Computed values

Cd4Mo (space group No. 229) by TM => N(E) within ~0.2 eV of EF 0.767 states/eV per atom, spin polarisation in the vicinity of the Fermi level -39.35 %, maximum spin magnetic moment on a single atom 1.684 μ_B
AlGa2AuIr2Ti3 (space group No. 38) by HISS => atomic volume 15 Å³ per atom